First-principles data

1. dissociation of adsorbed MoOCl4 into adsorbed MoOCl3 and Cl on Al-precovered Mo(110) (14.3 Al atoms per nm²), 1.12 nm² cell: harmonic transition-state theory on rev-vdW-DF2 (remark: this method missed its lab check on clean surfaces' barriers; may be too fast, as any rise to the separated fragments isn't counted) log10 of the reaction probability per collision from the gas (300 °C) 0.0